Simulation summary

Compound  Case  Theory  Remark  Mean F-C ICOHP for added fluorine bonded to 1 C [eV]  ICOBI bond index of the F–C bonds, averaged over added F with C coordination number 1
originally adsorbate-free diamond(100) with rows of non-buckled dimers in 2×1 order, with 11.9 F nm⁻² added by adsorption  1.01 nm² cell  r2SCAN+rVV10  from a provisional projection; r2SCAN+rVV10's magnetism here may be an artefact  -12.86  0.92